Calculated properties

HISS+SOC predicts that Au2GeSiS4 (space group Fmm2) has a calculated energy band gap of 2.13 eV. HSE12 predicts that orthorhombic barium silver oxide (BaAgO2) (space group Cmmm) (remark: doubtful) has a calculated energy band gap of 0.72 eV. vdW-DF2 predicts that SrLaZn3In (space group P3m1) has a calculated energy band gap of 0.00 eV. HISS+SOC gives tetragonal Hg4SeTe3 (space group I-42m) (remark: doubtful: so small a gap may close between the k-points) a calculated energy band gap of 0.03 eV. DFT-PBEsol predicts that orthorhombic sodium lithium sulfide (NaLi2S9) (space group Imm2) has a calculated energy band gap of 0.00 eV. DFT-HSE06 predicts that MgGa2HfO6 (space group R3) has a calculated energy band gap of 5.46 eV. DFT-HSE06 predicts that trigonal AuPd2Sn intermetallic (space group P3m1) (with the lattice vectors of AuAg2Sn) has a calculated energy band gap of 0.00 eV. WC predicts that orthorhombic IrPtCu2Al4 intermetallic (space group Cmm2) has a calculated energy band gap of 0.00 eV. r²SCANh gives rhombohedral Al2Ga2P3Sb (space group R3m) a calculated energy band gap of 0.96 eV. HSE06+D3(BJ) predicts that HfSnS2Se2 (space group P-1) (remark: doubtful) has a calculated energy band gap of 0.21 eV. OFR2 predicts that cubic ZrMoW4 intermetallic (space group F-43m) has a calculated energy band gap of 0.00 eV. WC gives orthorhombic iron tin germanide (Fe2SnGe) (space group Immm) a calculated energy band gap of 0.00 eV.